DFT results

formula, system, theory, remark, result
"hydroxylated wurtzite ZnO(0001), with 5.6 bridging OH per nm²", "Sn atom (in C8H21N2Sn; bonded to 2 N and C, and to 2 O of the surface) of the adsorbed product of the step O-H* + Sn(tBu)(NMe2)3 → O-Sn(tBu)(NMe2)2* + HNMe2, coverage 0.92 per nm²", r2SCAN ΔSCF on r2SCAN+rVV10 geometries, not checked against measurements; the slab has an unscreened polarization field; the product may have lower forms, core-level Sn 3d5/2 binding-energy shift (relative to Sn bonded to 3 N and C in gaseous Sn(tBu)(NMe2)3) -2.02 eV; initial-state part of the Sn 3d5/2 shift (relative to Sn bonded to 3 N and C in gaseous Sn(tBu)(NMe2)3) -0.99 eV; final-state (screening) part of the Sn 3d5/2 shift (relative to Sn bonded to 3 N and C in gaseous Sn(tBu)(NMe2)3) -1.03 eV
α-cristobalite SiO2(101) surface with 4.9 NH2 groups per nm², "Sn atom (in C6H18N3Sn; bonded to 3 N, and to N of the surface) of the adsorbed product of the step N-H* + Sn(NMe2)4 → N-Sn(NMe2)3* + HNMe2, at a coverage of 0.61/nm²", PBEsol ΔSCF on r2SCAN+rVV10 geometries, "not checked against measurements; one of several forms of this termination; the surface is metastable, as it has a lower form; the product may have lower forms", core-level Sn 3d5/2 binding-energy shift relative to Sn bonded to 4 N in gaseous Sn(NMe2)4 -0.77 eV